Computed values

Mg4Pd3AuAl2 (C2) / LAK (remark: doubtful: it includes the strain energy of another functional's geometry) / mixing enthalpy with respect to Immm Mg2Pd2Al and Immm Mg2Au2Al -10.29 meV/atom